Calculations on Hg2SnSiP4 (C2) with r2SCAN yield a calculated VBM–CBM gap of 0.79 eV.